We ran r2SCAN meta-GGA on AgTiTeO$_6$ (space group C2/c, #15) and found that its elastic modulus c$_{46}$ is -1.8 GPa.
We ran r2SCAN meta-GGA on Rb$_2$PdC$_2$ (space group P$\bar{3}$m1, #164) and found that its formation energy is 0.0 eV per atom.